DFT results

Crystal, Space group, Functional, Result
monoclinic Ca₆Pt₂N, P2₁/c, r2SCAN, shear modulus 20.7 GPa; Young's modulus 53.4 GPa; Poisson coefficient 0.29; ρ 4.63 g/cc; incompressibility K 42.2 GPa; universal anisotropy index (5G_V/GR + KV/KR − 6) 0.44
rhombohedral Ra₃Mn₂RuO₉, R3m, r²SCAN+U shifted to the HSE06 gap, static refractive index n(0) 2.35; high-frequency relative permittivity 5.50; n(589 nm) 2.64; long-wavelength birefringence 0.199; birefringence value (Δn) at λ = 589 nm 0.437; absorption threshold for vertical transitions at α = 1 μm⁻¹ 2.10 eV
monoclinic NaTiVO₅, C2/c, r2SCAN, average electron effective mass 1.10 mₑ
tetragonal Y₂Pt₄AuSi₃, P-4m2, r2SCAN, spectral position of the reflectivity minimum 470 nm; reflectance at the dip 35 %